Calculated properties

CuSrLiF6 [P312], under uniaxial strain of +2.25% in the [1-100] direction by hybrid DFT (HSE06) -> maximum atom-resolved spin moment 1.313 μB, strain energy 1.210 meV/atom, uniaxial stress (tension positive) 1.295 GPa